Simulation summary

(-201) TB in monoclinic HfO2 by DFT-r2SCAN -> site-to-nucleus distance of the largest interstitial site 2.25 angstrom
asymmetric 41.0° grain boundary (1 -11 7)/(3 -3 1) (Σ57) in CsCl-type RuAl by DFT-r2SCAN -> site-to-nucleus distance of the largest interstitial site 2.23 angstrom